DFT results

Q: What does r²SCAN+rVV10 give for BrF8Nb [C2, no. 5]?
A: The magnetic moment is 0.00 μB/atom.

Q: What does HSE06 give for GeO6Ti2 [C2/m, no. 12]?
A: The magnetic moment is 0.00 μB/atom.

Task: estimate the r²SCAN+U result for Ag3F7Ni2 [Immm, no. 71].
Answer: magnetic moment 0.00 μB/atom

Q: What does r²SCAN+U give for Be4Cr3O13 [P-43m, no. 215]?
A: The magnetic moment is 0.00 μB/atom.

Q: What does r²SCAN give for O2TeU2 [P-3m1, no. 164]?
A: The magnetic moment is 0.00 μB/atom.

Task: estimate the vdW-DF-cx result for IRhTe [P63mc, no. 186].
Answer: magnetic moment 0.00 μB/atom

Q: What does r²SCAN give for N8Si6Sr [Imm2, no. 44]?
A: The magnetic moment is 0.00 μB/atom.

Task: estimate the r²SCAN+U result for Cs4K3Fe2F11 [I4/mmm].
Answer: magnetic moment 0.00 μB/atom

Q: What does r²SCAN give for Fe3Nb2W2 [P6/mmm, no. 191]?
A: The magnetic moment is 0.00 μB/atom.

Q: What does r²SCAN+rVV10 give for InKS6Sn2 [Cmcm, no. 63]?
A: The magnetic moment is 0.00 μB/atom.

Task: estimate the r²SCAN+rVV10 result for BaI3Sr [Cmc21, no. 36].
Answer: magnetic moment 0.00 μB/atom

Q: What does PBE give for Li2O3Pt [C2/m, no. 12]?
A: The magnetic moment is 0.00 μB/atom.

Task: estimate the r²SCAN+rVV10 result for O4ScTl5 [P2/c, no. 13].
Answer: magnetic moment 0.00 μB/atom

Q: What does r²SCAN+U give for Fe3Li4O8Ru [R-3m, no. 166]?
A: The magnetic moment is 1.00 μB/atom.

Task: estimate the PBE result for U2BC [C2/m].
Answer: magnetic moment 0.00 μB/atom

Task: estimate the r²SCAN result for BaO3Si [R-3, no. 148].
Answer: magnetic moment 0.00 μB/atom